1. LuNbO₄ (P-4m2, #115): MACE-MPA-0 (machine-learned potential) (remark: without LO-TO splitting) highest-frequency Γ mode without LO–TO splitting 629 1/cm